DFT results

hybrid DFT (HSE06) run on free-standing 2H-MoTe2 monolayer with Ge at the Mo site (remark: such sites, shapes and spins missed their lab check) finished: nearest-neighbor Ge–Te distance in charge state -2 = 2.67 Å, q_Bader(Ge), charge state -2 = 0.39 e